DFT results

crystal	space group	theory	result
TeF4	C2/c	r2SCAN+rVV10	average Bader volume per Te atom 17.1 Å3; average Bader volume per F atom 15.1 Å3
SrZnAs2O7	P21/c	r²SCAN	average Bader volume per Sr atom 17.1 Å3; average Bader volume per Zn atom 10.2 Å3; average Bader volume per As atom 7.5 Å3; average Bader volume per O atom 15.5 Å3
Y₅Bi₂Sb₂	Cmce	r2SCAN+rVV10	average Bader volume per Y atom 18.3 Å3; average Bader volume per Bi atom 45.1 Å3; average Bader volume per Sb atom 38.7 Å3
CaLaNi₂As₂	P3̄m1	r²SCAN	average Bader volume per Ca atom 13.6 Å3; average Bader volume per La atom 21.3 Å3; average Bader volume per Ni atom 16.9 Å3; average Bader volume per As atom 25.4 Å3
Sc₃HgO	Pm3̄m	r²SCAN	average Bader volume per Sc atom 11.8 Å3; average Bader volume per Hg atom 37.5 Å3; average Bader volume per O atom 12.0 Å3
Ba₂CaCu₄O₈	Cmmm	r²SCAN	average Bader volume per Ba atom 21.8 Å3; average Bader volume per Ca atom 11.0 Å3; average Bader volume per Cu atom 11.1 Å3; average Bader volume per O atom 12.7 Å3
C₁₁H₅F₄NO	P1̄	r2SCAN+rVV10	average Bader volume per C atom 8.9 Å3; average Bader volume per H atom 4.5 Å3; average Bader volume per O atom 16.8 Å3; average Bader volume per N atom 15.7 Å3; average Bader volume per F atom 15.6 Å3
PdPtBi	C2/m	r²SCAN	average Bader volume per Pd atom 16.9 Å3; average Bader volume per Pt atom 20.8 Å3; average Bader volume per Bi atom 22.7 Å3
SrSb₂	P2₁/m	r2SCAN+rVV10	average Bader volume per Sr atom 20.2 Å3; average Bader volume per Sb atom 37.6 Å3
Cs₃Ta₂OCl₁₀	I4/mmm	r2SCAN+rVV10	average Bader volume per Cs atom 36.1 Å3; average Bader volume per Ta atom 11.1 Å3; average Bader volume per O atom 15.0 Å3; average Bader volume per Cl atom 31.7 Å3
Ce₃AlVS₇	P6₃	r²SCAN	average Bader volume per Ce atom 20.0 Å3; average Bader volume per Al atom 5.0 Å3; average Bader volume per V atom 10.6 Å3; average Bader volume per S atom 27.5 Å3
Co₂Ti₃Nb(PO₄)₆	R3	r2SCAN+U	average Bader volume per Co atom 11.8 Å3; average Bader volume per Ti atom 7.5 Å3; average Bader volume per Nb atom 9.2 Å3; average Bader volume per P atom 2.8 Å3; average Bader volume per O atom 15.4 Å3
SrNiZrS₃	Cmcm	r²SCAN	average Bader volume per Sr atom 17.8 Å3; average Bader volume per Ni atom 12.4 Å3; average Bader volume per Zr atom 12.7 Å3; average Bader volume per S atom 24.5 Å3
Cs₂HgMoCl₆	R3̄m	r2SCAN+U+rVV10	average Bader volume per Cs atom 39.6 Å3; average Bader volume per Hg atom 25.4 Å3; average Bader volume per Mo atom 14.0 Å3; average Bader volume per Cl atom 31.2 Å3
Zr6B2CS3	C2/m	r²SCAN	average Bader volume per Zr atom 13.1 Å3; average Bader volume per B atom 16.9 Å3; average Bader volume per C atom 15.7 Å3; average Bader volume per S atom 22.0 Å3
Ca₃BCNBr₂	Pnma	r²SCAN	average Bader volume per Ca atom 13.5 Å3; average Bader volume per B atom 5.2 Å3; average Bader volume per C atom 25.0 Å3; average Bader volume per N atom 22.1 Å3; average Bader volume per Br atom 33.8 Å3
SbHSF₁₀	P2₁/c	r2SCAN+rVV10	average Bader volume per Sb atom 8.2 Å3; average Bader volume per H atom 1.1 Å3; average Bader volume per S atom 9.0 Å3; average Bader volume per F atom 14.8 Å3
La2CS	R-3m	r²SCAN	average Bader volume per La atom 21.8 Å3; average Bader volume per C atom 22.1 Å3; average Bader volume per S atom 29.0 Å3
Mg₂Cu₉In	R3̄m	r²SCAN	average Bader volume per Mg atom 6.2 Å3; average Bader volume per Cu atom 15.0 Å3; average Bader volume per In atom 19.2 Å3
LaMgSn	P6₃/mmc	r²SCAN	average Bader volume per La atom 26.5 Å3; average Bader volume per Mg atom 9.5 Å3; average Bader volume per Sn atom 47.5 Å3
K₃VMo₃O₁₃·2H₂O	C2/m	r²SCAN	average Bader volume per K atom 19.7 Å3; average Bader volume per V atom 6.5 Å3; average Bader volume per Mo atom 9.2 Å3; average Bader volume per O atom 15.6 Å3; average Bader volume per H atom 2.0 Å3
Ag₃SiF₈	C222	r²SCAN	average Bader volume per Ag atom 20.0 Å3; average Bader volume per Si atom 2.3 Å3; average Bader volume per F atom 14.7 Å3
C₇H₄BrF₂NO	P2₁2₁2₁	r2SCAN+rVV10	average Bader volume per C atom 9.1 Å3; average Bader volume per H atom 5.0 Å3; average Bader volume per O atom 17.1 Å3; average Bader volume per N atom 13.4 Å3; average Bader volume per Br atom 35.7 Å3; average Bader volume per F atom 15.3 Å3
Li₆Mg₃Tl	P2₁/m	r²SCAN	average Bader volume per Li atom 4.2 Å3; average Bader volume per Mg atom 39.7 Å3; average Bader volume per Tl atom 53.8 Å3
Ti₆ZnAl₅	Cmmm	r²SCAN	average Bader volume per Ti atom 12.8 Å3; average Bader volume per Zn atom 19.8 Å3; average Bader volume per Al atom 19.1 Å3
La₅Zn₂Sb	I4/mcm	r²SCAN	average Bader volume per La atom 28.7 Å3; average Bader volume per Zn atom 30.2 Å3; average Bader volume per Sb atom 42.6 Å3
LiPd₅Tl₂	I4/mmm	r²SCAN	average Bader volume per Li atom 3.4 Å3; average Bader volume per Pd atom 18.0 Å3; average Bader volume per Tl atom 19.1 Å3
Y₄CN	Imma	r²SCAN	average Bader volume per Y atom 19.6 Å3; average Bader volume per C atom 21.1 Å3; average Bader volume per N atom 17.5 Å3
C10H11N3O2S	Cc	r2SCAN+rVV10	average Bader volume per C atom 9.2 Å3; average Bader volume per H atom 5.1 Å3; average Bader volume per O atom 17.3 Å3; average Bader volume per N atom 13.7 Å3; average Bader volume per S atom 27.3 Å3
Nb₆MoCr	I4/mmm	r²SCAN	average Bader volume per Nb atom 17.1 Å3; average Bader volume per Mo atom 19.1 Å3; average Bader volume per Cr atom 14.6 Å3
LiAgF₄	C2/c	r²SCAN	average Bader volume per Li atom 3.0 Å3; average Bader volume per Ag atom 13.7 Å3; average Bader volume per F atom 13.8 Å3
MnRhTeO₆	P3̄1c	r2SCAN+U	average Bader volume per Mn atom 9.6 Å3; average Bader volume per Rh atom 11.0 Å3; average Bader volume per Te atom 8.7 Å3; average Bader volume per O atom 12.1 Å3